First-principles data

According to r²SCAN+rVV10//rev-vdW-DF2, the reaction Rh(C2H4)2(acac)* → Rh(CH3C(O)CHC(CH2)O)(C2H4)2* + H* on Rh(211) precovered with 7.9 O per nm² (1.78 nm² cell, acac: acetylacetonate) (remark: the same calculation in rev-vdW-DF2 missed its lab check on clean surfaces' barriers; the surface itself rearranges; the slab's lower magnetic state isn't used; it binds differently on the clean surface) has a coverage-induced shift of the transition-state energy from its clean-surface value, both relative to the gas phase of 2.49 eV. At the optB88-vdW//rev-vdW-DF2 level, the splitting of surface-bound CH$_{3}$OH into surface-bound CH$_{3}$O and H on the ruthenium (10-15) surface already carrying 1.8 cyclopentadienyl ligands per square nanometer (in-plane cell area 1.69 nm²) (remark: the same calculation in rev-vdW-DF2 missed its lab check on clean surfaces' barriers; the clean surface's cell may differ in width) shows a coverage-induced shift of the transition-state energy from its clean-surface value, both relative to the gas phase of 0.31 eV. At the optB88-vdW//rev-vdW-DF2 level, the reaction Ir(EtCp)(chd)* → Ir(EtCp)* + chd* on Ir(111) precovered with 5.6 CO per nm² (1.61 nm² cell, chd: 1,3-cyclohexadiene) (remark: the same calculation in rev-vdW-DF2 missed its lab check on clean surfaces' barriers; the barrier may be too high, as the path starts above the reactants' lowest state; the clean surface's value is doubtful; DFT didn't follow the whole path) shows a coverage-induced shift of the transition-state energy from its clean-surface value, both relative to the gas phase of 0.63 eV. According to optB88-vdW//rev-vdW-DF2, H$_{2}$O* → OH* + H* on Mo(321) already carrying 10.8 × 10¹⁴ F adatoms/cm² (in-plane cell area 1.11 nm²) (remark: the same calculation in rev-vdW-DF2 missed its lab check on clean surfaces' barriers; the barrier may be too high, as the path starts above the reactants' lowest state; the layer rearranges into a higher form than its reference, and a lower one may exist; it binds differently on the clean surface) has a coverage-induced shift of the transition-state energy from its clean-surface value, both relative to the gas phase of 0.83 eV.